Calculations on a pair made of B substituting for C and the F interstitial in 4H-carborundum (P6₃mc, no. 186) (4H polytype, charge 0, Cs symmetry, local vibrational mode: the highest of 2, shared by the defect's B and F) with DFT (r2SCAN) (remark: may lie within the host's longitudinal optical band) yield a proportion of the vibrational mode's kinetic energy localised on the fluorine of the defect of 0.39, a proportion of the vibrational mode's kinetic energy localised on the boron of the defect of 0.36, a fractional contribution to the mode kinetic energy from a Si neighbour 1.92 Å away from the B of the defect of 0.02 and a polar angle θ of the displacement relative to c (defect F) of 5 deg. Calculations on a pair made of P substituting for N and the H interstitial in gallium mononitride (charge -1, Cs symmetry, local vibrational mode: the 3rd highest of 3) with DFT (r2SCAN) yield a proportion of the vibrational mode's kinetic energy localised on the hydrogen of the defect of 0.94 and a polar angle θ of the displacement relative to c (defect H) of 18 deg. With DFT (r2SCAN), we obtain for interstitial N next to interstitial O in diamond cubic Si (Fd-3m) (charge +1, Cs symmetry, local vibrational mode: the 4th highest of 6) a fractional contribution to the mode kinetic energy from a Si neighbour 1.74 Å away from the N of the defect of 0.50, a fractional contribution to the mode kinetic energy from a Si neighbour 1.72 Å away from the N of the defect of 0.21, a proportion of the vibrational mode's kinetic energy localised on the oxygen of the defect of 0.11, a fractional contribution to the mode kinetic energy from a Si neighbour 1.75 Å away from the N of the defect of 0.07, a fractional contribution to the mode kinetic energy from a Si neighbour 1.78 Å away from the O of the defect of 0.03 and a modal KE fraction (nearby Si, higher value of 2) of 0.03. With DFT (r2SCAN), we obtain for C on O's site next to Si on Hf's site in monoclinic HfO2 (P21/c) (charge +4, at a 3-fold site of O, C1 symmetry, local vibrational mode: the 2nd highest of 3, mainly a stretch of O-C) a proportion of the vibrational mode's kinetic energy localised on the carbon of the defect of 0.67 and a modal KE fraction (O neighbour, 1.30 Å from defect C) of 0.30. With DFT (r2SCAN), we obtain for a pair made of C substituting for O and N substituting for O in alpha-quartz silicon(IV) oxide (charge +1, C1 symmetry, local vibrational mode: the highest of 2, mainly a stretch of N-C) a proportion of the vibrational mode's kinetic energy localised on the carbon of the defect of 0.54, a proportion of the vibrational mode's kinetic energy localised on the nitrogen of the defect of 0.44 and a polar angle θ of the displacement relative to c (defect C) of 57 deg. With DFT (r2SCAN), we obtain for Ti on Si's site next to interstitial H in β-Si3N4 (P63/m) (charge +1, C1 symmetry, local vibrational mode: the highest of 4, mainly a stretch of N-H) a proportion of the vibrational mode's kinetic energy localised on the hydrogen of the defect of 0.93, a modal KE fraction (N neighbour, 1.07 Å from defect H) of 0.07 and a polar angle θ of the displacement relative to c (defect H) of 6 deg.